Calculated properties

slab of Si(111) whose top-layer atoms are each capped with one H, etch step (*Si)3Si(NH2) + H2O(g) → (*Si)2Si(NH2)(OH) + *SiH (H2O breaking the Si-Si back bond), periodic slab with a lateral area of 1.15 nm² / HSE06-D3(BJ)//r²SCAN+rVV10 with a CCSD(T) cluster correction (remark: r2SCAN+rVV10 missed its lab check on barriers) / ΔE‡ relative to the adsorbed reactants 2.16 eV / energy of the transition state with respect to the infinitely separated reactants 1.91 eV / reverse barrier height 1.87 eV